Relaxed structures from a DFT study of these cases:
- B on Si's site with added H near the interface of pseudomorphic Si0.75Ge0.25 on Si(001)
- B on Si's site near the interface of pseudomorphic Si0.75Ge0.25 on Si(001)

They can include metastable forms and reference structures, such as a clean host or a free molecule. Learned potentials proposed many of the starting structures, and made any amorphous part.

A periodic cell (BGe30HSi209, charge -1, net moment 1 μB), relaxed in HSE06:
241
Lattice="12.174 0 0 0 12.174 0 0 0 32.9198" pbc="T T T"
Si 7.919 0.6 0.692
Si 11.567 1.858 0.696
Si 3.042 3.033 0.713
Si 6.683 4.29 0.691
Ge 10.348 5.477 0.721
Si 1.834 6.688 0.713
Si 5.473 7.93 0.711
Ge 9.124 9.138 0.721
Ge 0.633 10.312 0.698
Si 4.272 11.567 0.72
Ge 0.016 0.032 2.098
Si 3.661 1.218 2.088
Ge 7.314 2.447 2.088
Si 10.975 3.635 2.115
Si 2.412 4.852 2.064
Si 6.113 6.113 2.059
Si 9.758 7.312 2.13
Si 1.238 8.482 2.118
Si 4.862 9.742 2.095
Si 8.476 10.983 2.099
Ge 4.255 5.5 3.445
Si 7.917 6.712 3.446
Si 1.866 0.622 3.483
Si 5.473 1.797 3.468
Si 9.169 3.031 3.488
Si 0.613 4.279 3.469
Si 11.59 7.896 3.49
Si 3.046 9.144 3.479
Si 6.674 10.357 3.473
Ge 10.312 11.572 3.515
Si 7.302 8.519 4.801
Si 10.986 9.71 4.847
Si 2.474 10.987 4.838
Si 6.094 0.009 4.853
Si 9.721 1.25 4.914
Ge 1.212 2.448 4.896
Ge 4.874 3.626 4.885
Ge 8.54 4.881 4.868
Si 0.019 6.079 4.87
Si 3.621 7.325 4.851
Si 7.889 0.643 6.247
Si 1.839 6.687 6.243
Ge 5.488 7.886 6.221
Ge 9.144 9.079 6.219
Ge 0.636 10.371 6.247
Si 4.264 11.639 6.217
Si 11.528 1.841 6.298
Si 3.041 3.065 6.311
Si 6.711 4.247 6.274
Si 10.398 5.464 6.264
Si 7.307 2.443 7.646
Si 6.088 6.044 7.634
Si 9.741 7.244 7.63
Si 1.233 8.497 7.61
Ge 4.877 9.8 7.602
Ge 8.539 10.97 7.636
Si 0 0.038 7.657
Si 3.67 1.247 7.652
Si 10.949 3.663 7.678
Si 2.449 4.896 7.658
Si 1.834 0.642 9.001
Si 5.488 1.883 9.027
Si 9.104 3.055 9.046
Si 0.626 4.275 9.02
Si 4.292 5.457 9.037
Si 7.922 6.624 8.97
Ge 11.571 7.922 9.021
Ge 3.039 9.138 9.045
Si 6.697 10.345 9.017
Si 10.38 11.581 9.04
Ge 7.299 8.463 10.35
Ge 6.119 0.027 10.394
Si 9.726 1.218 10.382
Si 1.262 2.459 10.377
Si 8.44 4.857 10.426
Si 0.062 6.089 10.402
Si 10.956 9.769 10.426
Si 2.373 10.995 10.379
Si 4.916 3.683 10.453
Ge 3.761 7.298 10.489
Ge 10.332 5.525 11.74
Si 7.942 0.657 11.806
Ge 11.59 1.802 11.756
Si 3.058 3.064 11.77
Si 1.856 6.678 11.823
Si 9.119 9.152 11.756
Si 0.61 10.34 11.777
Ge 4.213 11.565 11.768
Si 6.628 4.444 11.931
Si 5.886 7.766 12.216
H 7.094 8.413 12.973
Si 7.311 2.511 13.121
Si 9.597 7.312 13.143
Si 1.199 8.511 13.138
Si 8.483 10.96 13.142
Si 3.616 1.239 13.156
Ge 10.968 3.672 13.186
Si 2.522 4.879 13.177
B 6.097 5.976 13.209
Ge 4.807 9.694 13.208
Si 12.171 12.127 13.168
Si 4.467 5.521 14.385
Si 7.695 6.594 14.386
Si 1.821 0.569 14.517
Ge 5.487 1.836 14.534
Si 9.091 3.077 14.545
Si 0.683 4.27 14.515
Ge 11.486 7.92 14.495
Si 10.324 11.536 14.505
Si 2.965 9.092 14.58
Si 6.682 10.351 14.556
Si 3.693 7.249 15.849
Si 7.279 8.457 15.829
Ge 9.71 1.211 15.898
Ge 1.232 2.42 15.914
Si 4.88 3.724 15.878
Si 8.484 4.911 15.873
Ge 0.01 6.068 15.921
Si 10.923 9.757 15.913
Si 2.413 10.943 15.91
Si 6.083 12.153 15.929
Si 5.475 7.916 17.244
Si 9.089 9.095 17.23
Si 7.875 0.593 17.306
Si 11.55 1.823 17.302
Si 3.092 3.07 17.27
Si 6.699 4.263 17.265
Si 10.303 5.46 17.268
Si 1.886 6.689 17.264
Si 0.586 10.352 17.27
Si 4.245 11.556 17.268
Si 3.659 1.223 18.624
Si 7.292 2.44 18.641
Si 10.933 3.653 18.641
Si 2.44 4.867 18.643
Si 6.082 6.091 18.62
Si 9.73 7.299 18.62
Si 1.23 8.517 18.613
Si 4.861 9.729 18.624
Si 8.501 10.922 18.622
Si 12.162 12.168 18.646
Si 1.826 0.615 19.987
Si 5.474 1.822 20.003
Si 9.117 3.036 20.005
Si 0.6 4.261 19.989
Si 4.266 5.48 19.997
Si 7.905 6.695 19.989
Si 11.568 7.905 19.972
Si 3.039 9.132 19.992
Si 6.682 10.336 19.995
Si 10.329 11.546 19.988
Si 10.957 9.727 21.347
Si 9.728 1.203 21.354
Si 1.21 2.435 21.352
Si 4.866 3.652 21.36
Si 8.514 4.87 21.356
Si 12.169 6.087 21.35
Si 3.648 7.305 21.356
Si 7.298 8.515 21.358
Si 2.435 10.961 21.351
Si 6.084 12.167 21.357
Si 7.908 0.601 22.721
Si 11.558 1.819 22.712
Si 3.036 3.045 22.716
Si 6.692 4.258 22.721
Si 10.344 5.477 22.714
Si 1.821 6.696 22.715
Si 5.473 7.91 22.72
Si 9.13 9.124 22.714
Si 0.606 10.348 22.71
Si 4.258 11.564 22.718
Si 3.648 1.218 24.077
Si 7.302 2.43 24.08
Si 10.952 3.649 24.074
Si 2.429 4.87 24.078
Si 6.083 6.084 24.082
Si 9.737 7.301 24.079
Si 1.214 8.523 24.076
Si 4.867 9.738 24.08
Si 8.522 10.95 24.08
Si 12.17 12.172 24.077
Si 1.822 0.61 25.439
Si 5.475 1.824 25.44
Si 9.128 3.04 25.441
Si 0.604 4.26 25.439
Si 4.256 5.476 25.441
Si 7.912 6.692 25.442
Si 11.563 7.913 25.441
Si 3.04 9.131 25.439
Si 6.694 10.344 25.441
Si 10.347 11.564 25.443
Si 9.739 1.217 26.807
Si 1.216 2.437 26.803
Si 4.868 3.65 26.802
Si 8.519 4.865 26.804
Si 12.171 6.087 26.803
Si 3.65 7.305 26.8
Si 7.306 8.519 26.803
Si 10.957 9.739 26.805
Si 2.434 10.959 26.801
Si 6.085 12.172 26.802
Si 7.909 0.608 28.165
Si 11.567 1.83 28.169
Si 3.044 3.045 28.165
Si 6.691 4.257 28.166
Si 10.344 5.475 28.165
Si 1.826 6.698 28.163
Si 5.478 7.909 28.16
Si 9.13 9.133 28.167
Si 0.611 10.349 28.164
Si 4.259 11.566 28.166
Si 0.006 0.002 29.526
Si 3.654 1.221 29.531
Si 7.3 2.432 29.531
Si 10.958 3.654 29.536
Si 2.438 4.874 29.525
Si 6.08 6.084 29.525
Si 9.735 7.302 29.524
Si 1.222 8.525 29.527
Si 4.873 9.735 29.52
Si 8.522 10.96 29.53
Si 1.83 0.61 30.893
Si 5.476 1.827 30.901
Si 9.126 3.04 30.892
Si 0.618 4.266 30.891
Si 4.257 5.481 30.898
Si 7.904 6.698 30.883
Si 11.565 7.91 30.878
Si 3.055 9.126 30.888
Si 6.692 10.351 30.888
Si 10.353 11.575 30.885
Si 8.498 4.868 32.239
Si 0.023 6.1 32.248
Si 7.278 8.517 32.244
Si 10.956 9.738 32.223
Si 2.477 10.961 32.242
Si 9.745 1.22 32.261
Si 1.223 2.439 32.256
Si 4.859 3.655 32.264
Si 3.653 7.306 32.269
Si 6.089 12.172 32.262

A periodic cell (BGe30HSi209, charge -2), relaxed in HSE06:
241
Lattice="12.174 0 0 0 12.174 0 0 0 32.9198" pbc="T T T"
Si 7.915 0.599 0.694
Si 11.563 1.855 0.7
Si 3.038 3.031 0.717
Si 6.679 4.288 0.695
Ge 10.343 5.475 0.723
Si 1.83 6.685 0.717
Si 5.469 7.927 0.714
Ge 9.12 9.136 0.724
Ge 0.629 10.308 0.699
Si 4.268 11.565 0.723
Ge 0.011 0.027 2.101
Si 3.657 1.215 2.092
Ge 7.309 2.444 2.094
Si 10.97 3.632 2.118
Si 2.409 4.85 2.069
Si 6.107 6.111 2.064
Si 9.753 7.31 2.134
Si 1.234 8.479 2.123
Si 4.857 9.74 2.1
Si 8.47 10.981 2.103
Si 1.861 0.614 3.485
Si 5.467 1.794 3.476
Si 9.163 3.031 3.493
Si 0.607 4.276 3.472
Ge 4.25 5.498 3.453
Si 7.911 6.711 3.451
Si 11.584 7.893 3.493
Si 3.042 9.14 3.485
Si 6.669 10.354 3.479
Ge 10.306 11.568 3.519
Si 7.295 8.516 4.809
Si 2.47 10.982 4.846
Si 6.087 0.004 4.861
Si 9.715 1.247 4.917
Ge 1.206 2.439 4.895
Ge 4.868 3.623 4.894
Ge 8.531 4.879 4.875
Si 0.015 6.076 4.873
Si 3.615 7.322 4.861
Si 10.981 9.707 4.853
Si 1.829 6.683 6.249
Ge 5.482 7.885 6.234
Ge 9.137 9.077 6.225
Si 4.262 11.626 6.231
Si 7.884 0.642 6.251
Si 11.523 1.835 6.301
Si 3.029 3.057 6.312
Si 6.702 4.254 6.288
Si 10.392 5.463 6.267
Ge 0.632 10.361 6.253
Si 7.298 2.442 7.65
Si 9.731 7.24 7.636
Si 1.239 8.496 7.623
Ge 4.862 9.787 7.628
Ge 8.533 10.971 7.644
Si -0.001 0.033 7.66
Si 3.667 1.242 7.655
Si 10.941 3.659 7.679
Si 2.445 4.886 7.656
Si 6.065 6.043 7.657
Si 1.836 0.63 9.007
Si 5.482 1.883 9.035
Si 9.096 3.056 9.048
Si 0.617 4.273 9.017
Si 4.249 5.481 9.05
Si 7.909 6.637 8.977
Ge 11.566 7.916 9.021
Si 6.7 10.334 9.026
Si 10.38 11.577 9.044
Ge 3.041 9.077 9.078
Ge 6.118 0.023 10.395
Si 9.725 1.218 10.383
Si 1.262 2.457 10.374
Si 4.903 3.695 10.442
Si 8.426 4.862 10.425
Si 0.049 6.081 10.408
Ge 7.308 8.469 10.381
Si 10.957 9.765 10.432
Si 2.384 10.974 10.371
Ge 3.866 7.302 10.582
Ge 10.321 5.523 11.732
Si 7.943 0.657 11.808
Ge 11.591 1.801 11.755
Si 3.056 3.069 11.768
Si 1.864 6.678 11.771
Si 9.128 9.154 11.773
Si 0.619 10.336 11.773
Ge 4.214 11.559 11.772
Si 6.614 4.454 11.925
Si 5.882 7.775 12.198
H 7.138 8.384 13.04
Si 3.621 1.242 13.146
Si 7.31 2.52 13.112
Si 9.615 7.314 13.146
Si 1.217 8.497 13.118
Si 8.501 10.967 13.148
Ge 10.968 3.675 13.182
Si 2.515 4.897 13.159
B 6.1 5.992 13.201
Ge 4.837 9.687 13.201
Si 0.007 12.126 13.164
Si 4.469 5.531 14.368
Si 7.695 6.632 14.361
Si 1.83 0.572 14.512
Ge 5.49 1.841 14.528
Si 9.09 3.085 14.54
Si 0.688 4.275 14.506
Ge 11.508 7.921 14.485
Si 6.702 10.347 14.549
Si 10.336 11.546 14.505
Si 2.98 9.098 14.561
Si 3.697 7.256 15.838
Si 7.292 8.465 15.833
Ge 9.713 1.219 15.895
Ge 1.234 2.424 15.906
Si 4.88 3.734 15.866
Si 8.479 4.931 15.855
Ge 0.016 6.07 15.918
Si 10.931 9.756 15.907
Si 2.418 10.939 15.901
Si 6.09 12.152 15.917
Si 5.481 7.919 17.238
Si 9.098 9.099 17.231
Si 7.876 0.597 17.299
Si 11.554 1.829 17.297
Si 3.096 3.074 17.262
Si 6.703 4.269 17.252
Si 10.301 5.462 17.257
Si 1.893 6.692 17.258
Si 0.591 10.355 17.264
Si 4.25 11.558 17.258
Si 3.662 1.224 18.615
Si 7.293 2.446 18.632
Si 10.936 3.659 18.635
Si 2.445 4.87 18.638
Si 6.085 6.093 18.612
Si 9.737 7.3 18.617
Si 1.235 8.519 18.607
Si 4.864 9.732 18.617
Si 8.507 10.927 18.618
Si 12.165 12.171 18.641
Si 1.83 0.618 19.981
Si 5.477 1.825 19.995
Si 9.119 3.04 19.999
Si 0.603 4.265 19.984
Si 4.27 5.481 19.993
Si 7.908 6.697 19.983
Si 11.574 7.906 19.969
Si 3.043 9.135 19.987
Si 6.686 10.339 19.989
Si 10.332 11.55 19.985
Si 1.212 2.438 21.347
Si -0.001 6.089 21.348
Si 10.959 9.729 21.342
Si 2.437 10.963 21.346
Si 9.729 1.207 21.35
Si 4.868 3.653 21.356
Si 8.515 4.873 21.352
Si 3.651 7.307 21.351
Si 7.3 8.517 21.353
Si 6.086 12.169 21.352
Si 7.909 0.603 22.718
Si 11.56 1.822 22.708
Si 3.038 3.046 22.712
Si 6.694 4.259 22.718
Si 10.346 5.479 22.71
Si 1.824 6.698 22.712
Si 5.475 7.912 22.717
Si 9.131 9.126 22.71
Si 0.607 10.35 22.707
Si 4.259 11.566 22.714
Si 12.171 -0.001 24.074
Si 3.648 1.219 24.075
Si 7.303 2.431 24.078
Si 10.953 3.65 24.072
Si 2.43 4.871 24.076
Si 6.084 6.085 24.079
Si 9.738 7.302 24.077
Si 1.215 8.525 24.074
Si 4.868 9.739 24.077
Si 8.523 10.951 24.077
Si 1.823 0.61 25.438
Si 5.475 1.825 25.438
Si 9.129 3.041 25.439
Si 0.604 4.261 25.438
Si 4.257 5.477 25.439
Si 7.912 6.693 25.44
Si 11.563 7.914 25.439
Si 3.041 9.132 25.438
Si 6.695 10.345 25.439
Si 10.347 11.565 25.441
Si 9.738 1.218 26.806
Si 1.215 2.437 26.802
Si 4.867 3.65 26.801
Si 8.518 4.865 26.803
Si 12.17 6.087 26.803
Si 3.649 7.305 26.799
Si 7.305 8.519 26.802
Si 10.956 9.739 26.804
Si 2.433 10.959 26.8
Si 6.084 12.172 26.801
Si 7.908 0.608 28.165
Si 11.566 1.829 28.169
Si 3.043 3.045 28.165
Si 6.69 4.257 28.166
Si 10.343 5.474 28.165
Si 1.825 6.698 28.163
Si 5.477 7.909 28.159
Si 9.129 9.132 28.167
Si 0.61 10.349 28.164
Si 4.258 11.566 28.166
Si 0.004 0.001 29.527
Si 3.651 1.22 29.532
Si 7.298 2.431 29.531
Si 10.955 3.654 29.537
Si 2.435 4.873 29.526
Si 6.077 6.083 29.526
Si 9.732 7.3 29.524
Si 1.22 8.524 29.527
Si 4.871 9.735 29.52
Si 8.519 10.96 29.531
Si 1.827 0.609 30.895
Si 5.473 1.826 30.903
Si 9.123 3.039 30.893
Si 0.616 4.265 30.893
Si 4.255 5.48 30.899
Si 7.901 6.697 30.884
Si 11.562 7.908 30.878
Si 3.053 9.125 30.889
Si 6.689 10.349 30.889
Si 10.351 11.573 30.886
Si 8.494 4.867 32.241
Si 0.02 6.099 32.25
Si 7.274 8.516 32.246
Si 10.952 9.735 32.224
Si 2.474 10.96 32.244
Si 9.742 1.218 32.263
Si 1.22 2.437 32.258
Si 4.856 3.653 32.267
Si 3.649 7.305 32.271
Si 6.085 12.171 32.264
